Crystal & Theory & Remark & Result \\
\hline
Mg0.25Zn0.75Se–Al0.875In0.125P heterointerface on a (110) GaAs0.6875P0.3125 substrate & HSE06 + SOC & this method failed a lab check: barrier for electrons & electron barrier from the first layer into the second -0.151 eV \\
Cd0.3125Hg0.6875Te–Hg0.375Cd0.1875Mg0.4375Te heterointerface on a (001) CdTe substrate & HSE06 + SOC & - & electron barrier from the first layer into the second 0.704 eV; hole barrier from the first layer into the second 0.399 eV; theoretical first layer's gap 0.105 eV; theoretical second layer's gap 1.21 eV \\
In0.5Al0.1875Ga0.3125As/InAs0.125P0.875 on InP(001) & HSE06 + SOC & - & electron barrier from the first layer into the second 0.0509 eV; hole barrier from the first layer into the second 0.253 eV; theoretical first layer's gap 0.931 eV; theoretical second layer's gap 1.23 eV \\
Pb0.5Ba0.5TiO3–NaSb0.5Ta0.5O3 heterointerface on a (001) Pb0.5Ba0.5TiO3 substrate & a dielectric-dependent hybrid + SOC & this method failed a lab check: barrier for electrons & electron barrier from the first layer into the second 0.908 eV \\
In0.5Al0.1875Ga0.3125As–In0.125Al0.75Ga0.125As0.8125Sb0.1875 heterointerface on a (001) InP substrate & HSE06 + SOC & - & electron barrier from the first layer into the second 0.663 eV; hole barrier from the first layer into the second 0.0225 eV; theoretical first layer's gap 0.931 eV; theoretical second layer's gap 1.62 eV \\
In0.3125Ga0.6875As0.75Sb0.25/In0.125Al0.5Ga0.375As0.25Sb0.75 on InP(001) & HSE06 + SOC & - & electron barrier from the first layer into the second 0.813 eV; hole barrier from the first layer into the second -0.195 eV; theoretical first layer's gap 0.495 eV; theoretical second layer's gap 1.11 eV \\
In0.125Al0.125Ga0.75As–Al0.5625In0.4375P heterointerface on a (001) GaAs substrate & HSE06 + SOC & - & electron barrier from the first layer into the second 0.107 eV; hole barrier from the first layer into the second 0.789 eV; theoretical first layer's gap 1.28 eV; theoretical second layer's gap 2.18 eV \\
GaSb/InP on InAs0.0625P0.9375(001) & HSE06 + SOC & - & electron barrier from the first layer into the second -0.544 eV; hole barrier from the first layer into the second 1.25 eV; theoretical first layer's gap 0.658 eV; theoretical second layer's gap 1.36 eV \\
Ga0.5625In0.4375As–In0.125Al0.875As0.625Sb0.375 heterointerface on a (001) In0.82Al0.18As substrate & HSE06 + SOC & - & electron barrier from the first layer into the second 0.965 eV; hole barrier from the first layer into the second 0.128 eV; theoretical first layer's gap 0.358 eV; theoretical second layer's gap 1.45 eV \\
In0.4375Ga0.5625As0.6875Sb0.3125–AlAs heterointerface on a (001) In0.25Al0.75As substrate & HSE06 + SOC & - & electron barrier from the first layer into the second 0.376 eV; hole barrier from the first layer into the second 1.04 eV; theoretical first layer's gap 0.413 eV; theoretical second layer's gap 1.82 eV \\
β-Al0.25In0.5Ga1.25O3–β-AlGa0.5In0.5O3 heterointerface on a (010) β-Al0.5In0.5GaO3 substrate & a dielectric-dependent hybrid + SOC & - & electron barrier from the first layer into the second 0.354 eV; theoretical first layer's gap 4.56 eV; theoretical second layer's gap 5.07 eV \\
In0.5625Ga0.4375As/In0.4375Al0.5625As on InP(001) & HSE06 + SOC & - & electron barrier from the first layer into the second 0.624 eV; hole barrier from the first layer into the second 0.303 eV; theoretical first layer's gap 0.601 eV; theoretical second layer's gap 1.53 eV \\
Al0.0625Ga0.9375As0.5625Sb0.4375/In0.25Ga0.75As0.75Sb0.25 on InP(001) & HSE06 + SOC & - & electron barrier from the first layer into the second -0.285 eV; hole barrier from the first layer into the second 0.0547 eV; theoretical first layer's gap 0.764 eV; theoretical second layer's gap 0.534 eV \\
In0.375Ga0.625As/GaAs0.75Sb0.25 on In0.375Al0.625As(001) & HSE06 + SOC & - & electron barrier from the first layer into the second 0.273 eV; hole barrier from the first layer into the second -0.258 eV; theoretical first layer's gap 0.726 eV; theoretical second layer's gap 0.742 eV \\
β-Ga1.75In0.25O3–β-In0.5Al1.5O3 heterointerface on a (010) β-Ga1.75In0.25O3 substrate & a dielectric-dependent hybrid + SOC & - & electron barrier from the first layer into the second 1.05 eV; theoretical first layer's gap 4.75 eV; theoretical second layer's gap 5.97 eV \\
β-Al0.25Ga1.75O3/β-AlIn0.25Ga0.75O3 on β-AlIn0.25Ga0.75O3(001) & a dielectric-dependent hybrid + SOC & - & electron barrier from the first layer into the second 0.313 eV; theoretical first layer's gap 5.30 eV; theoretical second layer's gap 5.75 eV \\
Ga0.25In0.75As–In0.5Al0.5As0.0625P0.9375 heterointerface on a (001) InP substrate & HSE06 + SOC & - & electron barrier from the first layer into the second 0.770 eV; hole barrier from the first layer into the second 0.578 eV; theoretical first layer's gap 0.448 eV; theoretical second layer's gap 1.80 eV \\
Al0.4375In0.5625As–In0.125Ga0.875As0.125Sb0.875 heterointerface on a (001) InP substrate & HSE06 + SOC & - & electron barrier from the first layer into the second 0.285 eV; hole barrier from the first layer into the second -1.06 eV; theoretical first layer's gap 1.29 eV; theoretical second layer's gap 0.517 eV \\
Ga0.125In0.875As–AlSb0.1875As0.8125 heterointerface on a (001) In0.625Al0.375As substrate & HSE06 + SOC & - & electron barrier from the first layer into the second 0.816 eV; hole barrier from the first layer into the second 0.254 eV; theoretical first layer's gap 0.362 eV; theoretical second layer's gap 1.43 eV \\
Zn0.5Hg0.5Se–AlP0.1875As0.8125 heterointerface on a (110) In0.25Ga0.75As substrate & HSE06 + SOC & this method failed a lab check: barrier for electrons & electron barrier from the first layer into the second 1.03 eV \\
Hg0.6875Cd0.3125Te/Cd0.8125Mg0.1875Te on CdTe(001) & HSE06 + SOC & - & electron barrier from the first layer into the second 0.999 eV; hole barrier from the first layer into the second 0.451 eV; theoretical first layer's gap 0.105 eV; theoretical second layer's gap 1.55 eV \\
Ga0.875In0.125N–Ga0.3125Al0.6875N heterointerface on a (10−10) GaN substrate & HSE06 + SOC & - & electron barrier from the first layer into the second 0.999 eV; theoretical first layer's gap 2.77 eV; theoretical second layer's gap 4.28 eV \\
NaSb0.5Ta0.5O3–PbTiO3 heterointerface on a (001) GdScO3 substrate & a dielectric-dependent hybrid + SOC & this method failed a lab check: barrier for electrons & electron barrier from the first layer into the second -0.888 eV \\
CaSnO3/KNbO3 on K0.5Ag0.5NbO3(001) & a dielectric-dependent hybrid + SOC & this method failed a lab check: barrier for electrons & electron barrier from the first layer into the second -1.23 eV \\
GaP0.0625As0.9375–Ga0.5In0.5P heterointerface on a (001) GaAs substrate & HSE06 + SOC & - & electron barrier from the first layer into the second 0.143 eV; hole barrier from the first layer into the second 0.443 eV; theoretical first layer's gap 1.35 eV; theoretical second layer's gap 1.94 eV \\
AlP–Ga0.875In0.125P heterointerface on a (001) AlAs0.0625P0.9375 substrate & HSE06 + SOC & - & electron barrier from the first layer into the second 0.586 eV; hole barrier from the first layer into the second -0.625 eV; theoretical first layer's gap 2.23 eV; theoretical second layer's gap 2.19 eV \\
Ge0.96875Si0.03125–Cd0.8125Zn0.1875S heterointerface on a (110) Ge substrate & HSE06 + SOC & this method failed a lab check: barrier for electrons & electron barrier from the first layer into the second -0.402 eV \\
β-Ga1.75In0.25O3–β-Al1.25In0.5Ga0.25O3 heterointerface on a (−201) β-Al0.25In0.25Ga1.5O3 substrate & a dielectric-dependent hybrid + SOC & - & electron barrier from the first layer into the second 0.674 eV; theoretical first layer's gap 4.80 eV; theoretical second layer's gap 5.57 eV \\
In0.375Ga0.625As0.125Sb0.875–In0.625Al0.375As0.5Sb0.5 heterointerface on a (001) GaSb substrate & HSE06 + SOC & - & electron barrier from the first layer into the second 0.0563 eV; hole barrier from the first layer into the second 0.427 eV; theoretical first layer's gap 0.300 eV; theoretical second layer's gap 0.784 eV \\
InAs0.1875P0.8125/In0.375Al0.625As0.75P0.25 on InP(001) & HSE06 + SOC & - & electron barrier from the first layer into the second 0.587 eV; hole barrier from the first layer into the second -0.00210 eV; theoretical first layer's gap 1.17 eV; theoretical second layer's gap 1.75 eV \\
Ga0.875In0.125As–Ga0.375Al0.625As heterointerface on a (001) GaAs substrate & HSE06 + SOC & - & electron barrier from the first layer into the second 0.454 eV; hole barrier from the first layer into the second 0.412 eV; theoretical first layer's gap 1.09 eV; theoretical second layer's gap 1.95 eV \\
β-Al0.5In0.25Ga1.25O3–β-Ga1.25Al0.75O3 heterointerface on a (010) β-Ga2O3 substrate & a dielectric-dependent hybrid + SOC & - & electron barrier from the first layer into the second 0.542 eV; theoretical first layer's gap 5.17 eV; theoretical second layer's gap 5.78 eV \\